Relaxed structures from a DFT study of these cases:
- interstitial O in W2C (P-31m)
- a neutral C vacancy in W2C (P-31m); the lowest of the inequivalent C sites
- O trapped at a vacancy of C in W2C (P-31m); the lowest of the inequivalent C sites
- a neutral W vacancy in W2C (P-31m)
- O trapped at a vacancy of W in W2C (P-31m)
- O migration by the interstitial mechanism in W2C (P-31m)

They can include metastable forms, forms that only their symmetry keeps from distorting, and reference structures, such as a clean host or a free molecule. Many lattices were held, and may come from another functional. Learned potentials proposed many of the starting structures, and made any amorphous part.

A supercell (36 C, 1 O and 72 W atoms), relaxed in r2SCAN:
109
Lattice="-10.4679 0 -4.7484 -5.234 9.0655 4.7484 5.234 9.0655 -4.7484" pbc="T T T"
W -3.484 9.018 -8.366
W -6.15 10.557 -8.365
W -6.104 7.559 -8.333
C -2.62 7.545 -7.118
W -4.552 10.247 -6.188
W -6.987 6.03 -5.923
W -4.35 7.507 -5.893
W -7.026 9.053 -5.893
W -1.767 9.085 -5.925
W -6.951 12.078 -5.924
O -3.712 11.702 -5.096
C -0.011 9.073 -4.762
C -7.839 13.593 -4.762
C -7.849 4.537 -4.741
C -2.622 4.518 -4.74
C -5.248 9.041 -4.664
W -6.122 1.489 -3.592
W -8.714 3.038 -3.556
W -3.515 3.014 -3.58
W -11.352 4.508 -3.592
W -6.111 4.514 -3.563
W -0.891 4.527 -3.558
W -8.737 6.03 -3.563
W -3.476 6.034 -3.572
W 1.733 6.047 -3.568
W -11.334 7.528 -3.58
W -6.129 7.516 -3.582
W -0.847 7.561 -3.567
W -3.461 8.985 -3.572
W -8.738 9.072 -3.571
W 1.729 9.058 -3.574
W -11.336 10.558 -3.558
W -6.191 10.561 -3.572
W -0.866 10.561 -3.558
W -8.731 12.112 -3.567
W 1.758 12.114 -3.56
W -11.331 13.589 -3.568
W -6.123 13.596 -3.558
W -0.778 13.625 -3.59
W -8.723 15.092 -3.574
W -3.514 15.205 -3.59
W -6.09 16.645 -3.56
W -3.269 12.47 -3.292
C -7.855 1.5 -2.389
C -10.476 3.013 -2.389
C -5.245 3.008 -2.372
C -10.475 6.027 -2.372
C -5.22 6.038 -2.378
C 0.002 6.039 -2.367
C -2.6 7.548 -2.361
C 2.616 7.548 -2.38
C -7.863 7.564 -2.378
C -7.865 10.588 -2.362
C -2.632 10.595 -2.438
C 2.611 10.569 -2.369
C -10.473 12.086 -2.367
C -5.21 12.083 -2.438
C 0.012 12.095 -2.367
C -10.474 15.105 -2.38
C -5.234 15.124 -2.367
C 0.007 15.121 -2.356
C -2.611 16.632 -2.356
W -4.39 10.528 -1.272
W -4.357 1.521 -1.168
W -7.009 3.044 -1.155
W -1.757 3.042 -1.197
W -9.562 4.517 -1.155
W -4.366 4.512 -1.175
W 0.888 4.526 -1.175
W -1.747 6.047 -1.18
W -12.207 6.053 -1.168
W -6.921 6.144 -1.154
W -9.612 7.541 -1.175
W 0.865 7.547 -1.165
W -4.352 7.563 -1.169
W -12.189 9.065 -1.197
W -6.977 9.078 -1.169
W -1.741 9.108 -1.182
W 0.858 10.538 -1.194
W -9.592 10.576 -1.18
W -12.227 12.098 -1.175
W -6.944 12.111 -1.181
W -9.599 13.588 -1.165
W 0.875 13.604 -1.156
W -7.005 15.078 -1.194
W -1.746 15.107 -1.154
W -4.358 16.626 -1.156
W -1.708 12.087 -1.133
W -4.381 13.63 -1.133
C -2.619 4.538 -0.011
C -7.767 4.678 -0.03
C -10.463 9.067 -0.011
C -5.232 9.07 -0.006
C -0.011 9.054 0.008
C -2.614 13.603 0.022
W -3.475 6.054 1.163
W -6.091 7.581 1.186
W -8.722 9.083 1.163
W -3.5 9.081 1.169
W -6.088 10.575 1.169
W -3.494 12.079 1.171
C -2.612 7.558 2.363
C -7.85 10.582 2.363
C -2.624 10.579 2.376
C -5.229 12.082 2.376
W -4.344 7.552 3.567
W -6.99 9.08 3.567
W -4.356 10.587 3.583
C -5.241 9.054 4.721

A supercell (36 C, 1 O and 72 W atoms), relaxed in r2SCAN:
109
Lattice="-10.4679 0 -4.7484 -5.234 9.0655 4.7484 5.234 9.0655 -4.7484" pbc="T T T"
W -3.385 8.862 -8.436
W -6.245 10.62 -8.432
W -6.086 7.593 -8.309
O -4.368 10.489 -7.652
C -5.225 6.054 -7.119
C -2.595 7.512 -7.065
C -7.842 7.569 -7.113
W -1.76 9.13 -5.951
W -6.983 12.1 -5.989
W -6.982 6.026 -5.939
W -4.354 7.559 -5.902
W -7.002 9.074 -5.899
W -4.239 10.568 -5.712
C -7.834 4.544 -4.774
C -0.031 9.07 -4.772
C -5.231 12.104 -4.82
C -7.824 13.586 -4.757
C -7.862 1.544 -4.655
C -2.631 4.536 -4.734
C -10.454 9.058 -4.737
C -5.243 9.068 -4.702
W -3.487 3.033 -3.555
W -6.104 4.534 -3.566
W -0.872 4.538 -3.565
W -3.487 6.039 -3.556
W 1.757 6.048 -3.564
W -8.717 6.055 -3.574
W -11.34 7.557 -3.581
W -0.877 7.563 -3.579
W -8.7 9.069 -3.573
W 1.728 9.053 -3.58
W -11.313 10.584 -3.601
W -0.89 10.582 -3.581
W -8.724 12.069 -3.587
W 1.732 12.111 -3.566
W -11.323 13.625 -3.587
W -0.891 13.569 -3.581
W -3.508 15.123 -3.593
W -6.091 16.61 -3.558
W -6.142 1.497 -3.497
W -8.762 3.161 -3.512
W -11.318 4.488 -3.538
W -6.106 7.558 -3.55
W -3.458 9.057 -3.547
W -6.117 10.585 -3.528
W -3.455 12.139 -3.504
W -6.11 13.573 -3.537
W -8.701 15.064 -3.549
C -2.625 1.51 -2.375
C -5.242 3.029 -2.36
C -0.001 3.029 -2.373
C -5.24 6.035 -2.363
C 0.002 6.049 -2.377
C -10.473 6.058 -2.389
C -13.077 7.539 -2.378
C -7.851 7.55 -2.353
C -2.6 10.575 -2.352
C 2.592 10.564 -2.382
C -10.461 12.102 -2.387
C -0.006 12.081 -2.362
C -5.23 15.113 -2.36
C -0.003 15.087 -2.392
C -2.607 7.534 -2.35
C -7.877 10.575 -2.343
C -5.23 12.086 -2.233
W -4.372 1.506 -1.175
W -7.006 2.985 -1.188
W -1.741 3.015 -1.164
W -4.347 4.522 -1.17
W -9.597 4.558 -1.222
W -6.974 6.042 -1.161
W -1.735 6.029 -1.155
W -12.207 6.061 -1.171
W -4.359 7.542 -1.159
W -9.62 7.576 -1.178
W 0.868 7.568 -1.182
W -12.181 9.075 -1.202
W -6.987 9.066 -1.157
W -1.731 9.052 -1.167
W -4.364 10.528 -1.154
W 0.86 10.552 -1.187
W -12.204 12.077 -1.207
W -9.623 13.599 -1.155
W 0.892 13.598 -1.182
W -6.969 15.091 -1.154
W -1.732 15.13 -1.177
W -4.348 16.609 -1.161
W 0.847 4.538 -1.148
W -9.598 10.603 -1.138
W -7.004 12.1 -1.142
W -1.726 12.073 -1.149
W -4.345 13.623 -1.14
C -7.866 4.515 -0.021
C -2.595 4.522 0.02
C -5.252 9.047 0.017
C -10.491 9.085 0.026
C -2.595 13.62 -0.004
W -3.485 6.034 1.174
W -6.111 7.533 1.166
W -3.504 9.032 1.155
W -8.734 9.067 1.184
W -6.119 10.591 1.166
W -3.498 12.121 1.152
C -2.598 10.581 2.235
C -7.857 7.556 2.368
W -4.332 10.558 3.515
W -4.346 7.534 3.573
W -6.98 9.08 3.573
C -5.227 9.082 4.715

A supercell (35 C, 1 O and 72 W atoms), relaxed in r2SCAN:
108
Lattice="-10.4679 0 -4.7484 -5.234 9.0655 4.7484 5.234 9.0655 -4.7484" pbc="T T T"
W -3.543 9.069 -8.339
W -6.075 10.531 -8.34
W -6.047 7.656 -8.089
C -5.225 6.04 -7.086
C -7.858 7.56 -7.087
C -2.625 7.569 -7.131
C -7.833 10.576 -7.131
C -2.631 10.562 -7.13
C -5.238 12.067 -7.13
W -7.002 6.003 -5.936
W -4.335 7.576 -5.885
W -6.973 9.099 -5.885
W -1.74 9.066 -5.934
W -4.359 10.58 -5.906
W -6.979 12.091 -5.933
C 0.009 9.057 -4.755
C -7.862 13.601 -4.755
C -7.864 4.51 -4.734
C -2.612 4.535 -4.744
C -10.468 9.071 -4.744
C -5.228 9.076 -4.722
W -6.115 1.514 -3.582
W -8.735 3 -3.576
W -3.502 3.02 -3.585
W -11.332 4.525 -3.582
W -6.115 4.541 -3.57
W -0.868 4.529 -3.572
W -8.711 6.04 -3.57
W -3.482 6.038 -3.561
W 1.742 6.038 -3.566
W -11.335 7.543 -3.584
W -6.109 7.549 -3.568
W -0.875 7.553 -3.578
W -8.732 9.068 -3.561
W -3.479 9.06 -3.568
W 1.735 9.066 -3.565
W -11.345 10.578 -3.572
W -6.115 10.583 -3.568
W -0.865 10.568 -3.579
W -8.722 12.084 -3.578
W -3.487 12.091 -3.573
W 1.748 12.087 -3.568
W -11.343 13.593 -3.567
W -6.116 13.6 -3.579
W -0.881 13.581 -3.582
W -8.717 15.101 -3.565
W -3.499 15.093 -3.583
W -6.107 16.622 -3.568
C -5.242 3.024 -2.378
C 0.001 3.004 -2.352
C -10.462 6.038 -2.378
C -5.233 6.049 -2.369
C 0.003 6.046 -2.373
C -7.846 7.558 -2.369
C -2.61 7.555 -2.365
C -13.099 10.568 -2.352
C -7.854 10.582 -2.365
C -2.614 10.578 -2.38
C -10.466 12.091 -2.372
C -5.233 12.091 -2.379
C 0.006 12.088 -2.368
C -5.235 15.114 -2.368
W -1.851 14.925 -1.343
W -4.37 1.508 -1.181
W -6.981 3.011 -1.173
W -1.747 3.028 -1.178
W -9.603 4.526 -1.173
W -4.358 4.532 -1.179
W 0.874 4.527 -1.171
W -12.21 6.034 -1.181
W -6.977 6.045 -1.162
W -1.741 6.036 -1.177
W -9.598 7.557 -1.18
W -4.356 7.563 -1.17
W 0.884 7.56 -1.159
W -12.205 9.065 -1.178
W -6.973 9.074 -1.171
W -1.75 9.066 -1.162
W -9.603 10.576 -1.177
W -4.364 10.571 -1.181
W 0.875 10.574 -1.172
W -12.218 12.086 -1.172
W -6.974 12.083 -1.161
W -1.736 12.073 -1.166
W -9.596 13.611 -1.159
W -4.377 13.599 -1.166
W 0.86 13.634 -1.18
W -6.981 15.11 -1.171
W -4.324 16.627 -1.181
O -0.899 16.573 -0.532
C -7.855 4.526 -0.014
C -2.617 4.529 0.003
C -10.471 9.063 0.003
C -5.231 9.07 0.009
C -2.634 13.568 0.032
W -6.121 7.529 1.131
W -3.485 6.029 1.161
W -8.738 9.062 1.161
W -3.487 9.071 1.167
W -6.103 10.581 1.167
W -3.498 12.072 1.197
C -2.579 7.553 2.335
C -7.871 10.608 2.336
C -5.212 6.081 2.362
C -7.829 7.593 2.361
W -4.216 7.612 3.616
W -7.001 9.22 3.617
W -4.381 10.543 3.63

A supercell (36 C, 1 O and 71 W atoms), relaxed in r2SCAN:
108
Lattice="-10.4679 0 -4.7484 -5.234 9.0655 4.7484 5.234 9.0655 -4.7484" pbc="T T T"
C -5.229 9.065 -9.469
W -6.101 7.547 -8.324
W -3.481 9.054 -8.325
W -6.136 10.582 -8.331
C -5.243 6.03 -7.115
C -2.606 10.558 -7.114
W -7 6.066 -5.934
W -4.36 7.542 -5.911
W -1.81 9.029 -5.898
W -6.969 9.076 -5.929
W -4.37 10.561 -5.922
W -6.963 12.097 -5.909
C -7.848 4.539 -4.752
C -0.084 8.92 -4.813
C -2.638 4.495 -4.715
C -5.24 9.055 -4.742
C -7.848 13.602 -4.745
C -2.619 13.602 -4.721
O 1.063 10.906 -4.526
W 1.641 9.1 -3.68
W -0.789 10.504 -3.68
W -6.109 1.597 -3.589
W -8.713 3.032 -3.558
W -11.335 4.545 -3.595
W -6.115 4.537 -3.574
W -0.885 4.513 -3.575
W -8.719 6.047 -3.569
W -3.499 6.022 -3.575
W 1.734 6.057 -3.59
W -0.926 7.46 -3.579
W -11.34 7.553 -3.591
W -6.107 7.56 -3.557
W -8.728 9.071 -3.579
W -3.471 9.063 -3.59
W -11.332 10.575 -3.578
W -6.114 10.559 -3.562
W -8.726 12.082 -3.571
W -3.498 12.087 -3.575
W -11.351 13.582 -3.562
W -6.101 13.58 -3.581
W -0.851 13.575 -3.583
W -8.741 15.104 -3.581
W -3.502 15.11 -3.576
W -6.094 16.641 -3.572
W -3.514 2.979 -3.486
W 1.885 12.33 -3.381
C -10.468 3.019 -2.381
C -5.245 6.043 -2.367
C 0.005 6.026 -2.362
C -10.472 6.056 -2.37
C -2.634 7.55 -2.362
C -13.071 7.557 -2.37
C -7.865 7.561 -2.371
C 2.604 7.574 -2.422
C -13.072 10.568 -2.372
C -7.853 10.574 -2.365
C -2.592 10.574 -2.421
C 2.611 10.564 -2.381
C -10.467 12.084 -2.365
C -5.24 12.072 -2.367
C -0.007 12.075 -2.38
C -5.248 15.089 -2.393
C -7.86 16.598 -2.393
C -2.637 16.62 -2.366
C -2.652 1.485 -2.3
C -5.239 2.978 -2.3
W -7.002 3.045 -1.205
W -1.704 2.961 -1.187
W -9.572 4.533 -1.19
W -4.434 4.538 -1.188
W 0.894 4.531 -1.175
W -7.004 6.044 -1.17
W -12.202 6.061 -1.155
W -1.73 6.068 -1.165
W -9.605 7.567 -1.166
W -4.373 7.572 -1.175
W 0.896 7.565 -1.194
W -12.196 9.063 -1.166
W -6.984 9.059 -1.156
W -1.747 9.091 -1.194
W -9.603 10.563 -1.174
W -4.331 10.569 -1.185
W 0.867 10.567 -1.196
W -12.215 12.08 -1.156
W -6.984 12.09 -1.168
W -1.74 12.101 -1.18
W -9.59 13.595 -1.168
W -4.373 13.593 -1.162
W 0.873 13.616 -1.161
W -7.002 15.068 -1.186
W -1.754 15.094 -1.173
W -4.359 16.545 -1.149
C -2.624 4.521 -0.112
C -10.45 9.096 0.048
C -5.229 9.071 -0.003
C -0.001 9.063 -0.009
C -2.623 13.588 0.007
W -3.48 6.054 1.153
W -6.102 7.568 1.191
W -8.647 9.105 1.16
W -3.488 9.07 1.179
W -6.098 10.57 1.175
W -3.483 12.089 1.191
C -5.236 6.042 2.367
C -5.228 12.077 2.382
W -6.946 9.056 3.543
W -4.373 7.575 3.559
W -4.348 10.554 3.578

A supercell (36 C, 1 O and 71 W atoms), relaxed in r2SCAN:
108
Lattice="-10.4679 0 -4.7484 -5.234 9.0655 4.7484 5.234 9.0655 -4.7484" pbc="T T T"
C -5.223 9.065 -9.465
W -6.096 7.542 -8.318
W -3.53 9.062 -8.265
W -6.135 10.59 -8.343
C -2.614 7.536 -7.1
C -2.606 10.572 -7.102
C 0.037 9.129 -6.916
W -6.991 6.048 -5.931
W -4.364 7.535 -5.907
W -6.989 9.075 -5.947
W -1.729 9.053 -5.89
W -4.377 10.59 -5.911
W -6.983 12.095 -5.939
C -5.255 9.064 -4.764
C -7.858 4.539 -4.739
C -2.637 4.498 -4.678
C -7.852 13.596 -4.749
C -2.622 13.607 -4.716
O 0.923 10.666 -4.553
W -8.713 3.021 -3.57
W -11.361 4.542 -3.581
W -6.101 4.526 -3.575
W -0.862 4.532 -3.581
W 1.752 6.032 -3.576
W -8.727 6.058 -3.584
W -3.495 6.052 -3.581
W -11.341 7.553 -3.589
W -6.104 7.563 -3.566
W -0.837 7.615 -3.628
W 1.668 9.029 -3.637
W -8.734 9.072 -3.581
W -3.504 9.066 -3.575
W -0.866 10.491 -3.636
W -11.329 10.571 -3.581
W -6.107 10.558 -3.556
W -8.728 12.079 -3.592
W -3.505 12.089 -3.569
W -11.356 13.588 -3.556
W -6.095 13.602 -3.586
W -0.846 13.58 -3.595
W -8.726 15.121 -3.586
W -6.109 16.614 -3.566
W -6.035 1.525 -3.494
W -3.498 3.006 -3.469
W 1.821 12.219 -3.478
W -3.472 15.072 -3.517
C -10.475 3.027 -2.39
C -10.465 6.063 -2.368
C -5.25 6.053 -2.375
C 0 6.065 -2.405
C 2.619 7.545 -2.387
C -13.069 7.567 -2.368
C -7.862 7.562 -2.378
C -2.598 7.565 -2.405
C -13.073 10.571 -2.378
C -7.867 10.576 -2.37
C -2.626 10.573 -2.387
C 2.595 10.554 -2.388
C -10.46 12.074 -2.37
C -5.255 12.08 -2.367
C -0.009 12.057 -2.387
C -10.464 15.088 -2.367
C -5.252 15.102 -2.352
C -2.625 16.627 -2.354
C -2.619 1.503 -2.285
C -5.24 3.017 -2.285
W -1.692 2.979 -1.178
W -7.029 3.059 -1.196
W -9.567 4.537 -1.188
W 0.879 4.549 -1.179
W -4.424 4.557 -1.178
W -12.22 6.032 -1.19
W -7.002 6.062 -1.16
W -1.738 6.055 -1.206
W -4.351 7.568 -1.179
W 0.88 7.557 -1.192
W -6.947 9.067 -1.194
W -1.746 9.073 -1.191
W -4.351 10.568 -1.183
W 0.877 10.585 -1.164
W -12.227 12.116 -1.194
W -7.005 12.099 -1.168
W -1.731 12.084 -1.198
W -9.572 13.581 -1.168
W -4.378 13.586 -1.159
W 0.881 13.598 -1.19
W -7.005 15.063 -1.169
W -1.725 15.102 -1.163
W -9.57 7.53 -1.146
W -12.247 9.075 -1.146
W -9.587 10.592 -1.146
W -4.38 16.628 -1.142
C -2.622 4.524 -0.09
C -10.468 9.065 -0.06
C -5.225 9.063 0.01
C -0.003 9.06 -0.008
C -2.608 13.58 -0.016
W -3.47 6.031 1.167
W -6.111 7.563 1.178
W -3.474 9.069 1.164
W -6.115 10.577 1.174
W -3.483 12.093 1.182
W -8.747 9.134 1.254
C -5.226 6.04 2.358
C -5.218 12.078 2.373
W -4.373 7.582 3.56
W -6.921 9.04 3.552
W -4.333 10.565 3.588
